{"formula": "Li7NbO6", "sg": "R3", "case": "-2% biaxial strain parallel to (0001)", "xc": "PBEsol", "CBM effective mass [m_0]": 2.35}
{"formula": "Al3PAsSb", "sg": "P3m1", "xc": "PBE", "CBM effective mass [m_0]": 0.34}
{"formula": "Ga3AlPAs3", "sg": "Cm", "case": "+2.4% biaxial strain parallel to (010)", "xc": "r²SCAN", "CBM effective mass [m_0]": 0.08}
{"formula": "Ca2SnGeF8", "sg": "P4mm", "xc": "r2SCAN+SOC", "remark": "doubtful: the result may have an error that comes from the set-up or the analysis", "CBM effective mass [m_0]": 0.74}
{"formula": "Zn6GaAl3O12", "sg": "Cm", "xc": "PBE", "CBM effective mass [m_0]": 0.25}
{"formula": "GeBi4Te7", "sg": "P-3m1", "case": "shear strain of +4.5% between the [11-20] and [1-100] directions", "xc": "rev-vdW-DF2", "remark": "doubtful: the gap is so narrow that the bands may be inverted", "CBM effective mass [m_0]": 0.11, "observed": "GeBi4Te7 (P-3m1): electron mass = 0.27 m_e (conductivity mass, strongly degenerate n-type, reflectivity)"}
{"formula": "ordered GeS0.125Se0.875", "sg": "Pm", "xc": "LDA", "CBM effective mass [m_0]": 0.18}
{"formula": "LaLuAl2O6", "sg": "I-42m", "case": "ε_[110] = +2%, uniaxial", "xc": "r2SCAN+rVV10", "CBM effective mass [m_0]": 0.72}
{"formula": "RbAgO", "sg": "I4/mmm", "xc": "r²SCAN", "CBM effective mass [m_0]": 0.57}
{"formula": "B4N3P", "sg": "Cm", "case": "+1.5% biaxial strain in the (001) plane, other dimensions held", "xc": "GFN1-xTB (tight binding)", "CBM effective mass [m_0]": 1.75}
{"formula": "KSrHfBiO6", "sg": "F-43m", "case": "-1.5% biaxial strain parallel to (111)", "xc": "PBE", "remark": "doubtful", "CBM effective mass [m_0]": 0.36}
{"formula": "K2AgSbS4", "sg": "Fddd", "xc": "PBE", "CBM effective mass [m_0]": 0.40}
{"formula": "InOF", "sg": "Fddd", "xc": "PBE", "CBM effective mass [m_0]": 0.22}
{"formula": "anatase TiO2", "sg": "I41/amd", "xc": "GLLB-SC", "CBM effective mass [m_0]": 0.80, "observed": "electron mass = 1 m_e (anatase, single crystal)"}
{"formula": "Li2TaNbO6", "sg": "C2", "xc": "PBEsol", "CBM effective mass [m_0]": 1.67}
{"formula": "ordered Hf0.5Zr0.5O2", "sg": "R-3m", "case": "at the lattice parameters of HfTiO4", "xc": "PBEsol", "CBM effective mass [m_0]": 0.73}
{"formula": "ordered Hf0.5Ti0.5S2", "sg": "P-4m2", "xc": "r2SCAN+SOC", "CBM effective mass [m_0]": 0.21}
{"formula": "GeBiSb3Te7", "sg": "P3m1", "xc": "PBE", "remark": "doubtful: the gap is so narrow that the bands may be inverted", "CBM effective mass [m_0]": 0.11}
{"formula": "ordered GaSe0.875S0.125", "sg": "P3m1", "case": "at 1.5 GPa", "xc": "PBE+D3(BJ)", "CBM effective mass [m_0]": 0.12}
{"formula": "sodium bismuth titanate", "sg": "C2/m", "case": "-1% biaxial strain parallel to (100)", "xc": "r²SCAN", "CBM effective mass [m_0]": 1.60}
{"formula": "Y2Sc4InN7", "sg": "R3m", "xc": "LDA", "remark": "doubtful: the gap is so narrow that the bands may be inverted", "CBM effective mass [m_0]": 0.30}
{"formula": "WSeS", "sg": "P-3m1", "case": "+1.2% uniaxial strain along [1-100]", "xc": "GFN1-xTB (tight binding)", "CBM effective mass [m_0]": 0.55}
{"formula": "Cs2Pb2Cl3Br3", "sg": "Cm", "case": "-1.6% biaxial strain in the (100) plane", "xc": "LDA", "CBM effective mass [m_0]": 0.26}
{"formula": "PbSnTi2O6", "sg": "P4/mmm", "xc": "PBEsol", "remark": "doubtful", "CBM effective mass [m_0]": 0.64}